Calculated properties

Within BLYP, monoclinic HfZr3Ta2W2Si4 [Pm] (remark: doubtful: it includes the strain energy of another functional's geometry) is found to have an alloy formation enthalpy from the Pmn21 parent compounds Hf2TaWSi2 and Zr2TaWSi2 of 0.191 meV/atom.